Calculated properties

## MoO3(100)/Gd3NbO7(100) heterojunction, lattice match 3
r2SCAN+rVV10 with HSE06 band edges results
remark: 4f levels left out
valence-band offset (MoO3 minus Gd3NbO7): -2.07 eV
conduction-band offset (MoO3 minus Gd3NbO7): -3.13 eV